Within DFT-r2SCAN, Mo-Si divacancy in MoSi2 in I4/mmm (remark: not checked against measurements; a lower path may exist; uses lower magnetic states in which it wasn't relaxed) is found to have an in-plane migration volume ΔV_m (basal plane) of 0.2 Å^3 and a magnitude of the imaginary frequency at the saddle point for basal-plane migration of 4.8 THz. Within DFT-r2SCAN, interstitial aluminum (Al_i) in Re2Al in I4/mmm, No. 139 (remark: not checked against measurements; a lower path may exist) is found to have an in-plane migration volume ΔV_m (basal plane) of 1.3 Å^3, a Vineyard attempt frequency in the basal plane of 3.8 THz and a magnitude of the imaginary frequency at the saddle point for basal-plane migration of 2.1 THz.